Calculated properties

| Formula | Symmetry | System | Functional | Remark | Result |
|---|---|---|---|---|---|
| a-InGaZnO4 (cooling rate 3 K/ps) | - | 12 O atoms (those within 4 Å of the defect) at interstitial H (charge -1; as H on metal; nearest metals Zn at 1.6 Å, Ga at 1.7 Å, Zn at 3.0 Å, Ga at 3.2 Å and In at 3.3 Å) | r²SCAN | not checked against measurements; a learned potential made the glass; usually not the lowest form at this charge; without the cell's charged background, about 0.2 eV higher per unit of positive charge | initial-state contribution to the mean oxygen 1s binding-energy shift from the same atoms in the absence of the defect -0.11 eV |
| amorphous InGa3Zn2O8 with an amorphous Al2O3 overlayer | - | In atom (bonded to 6 O at 2.06 to 2.41 Å; 2.3 Å from the defect's centre; 5.4 Å into the amorphous InGa3Zn2O8 from the other interface) at an O vacancy (charge 0; 6.5 Å into the amorphous InGa3Zn2O8 from the interface) in a stack | r2SCAN ΔSCF on HSE06 geometries | atoms' shifts narrowly missed their lab check; one small model of the interface | In 3d core-level shift (CLS) referenced to the same atom in the defect-free cell 0.08 eV |
| outward diffusion of C at the Sc-terminated ScSi(010) surface | - | axes c < a < b, 1.7 C atoms/nm², from its most stable site 2.15 to 4.3 Å deep to that up to 2.15 Å deep | RPBE + harmonic transition-state theory on rescaled rev-vdW-DF2 geometries and vibrations | not checked against measurements; run without spin, though it may be magnetic | lg(k/s⁻¹) at 200 °C -3.0; lg(k/s⁻¹) at 300 °C -0.2; lg(k/s⁻¹) at 400 °C 1.8 |
| hexagonal lanthanum oxide | P-3m1 | F_O–Ge_La pair, charge -1, spin 1/2, on the O site with 4 La at a mean 2.39 Å, about C1 symmetry, nucleus: La with 7 O at 2.35 to 2.81 Å, 3.9 Å from the atom with the most spin | PBEsol on HSE06 geometries | this charge is never the stable one; the isotropic part lacks core polarization | A_iso(¹³⁹La) 19.5 MHz; b(¹³⁹La) (A∥ = a_iso + 2b) 2.16 MHz |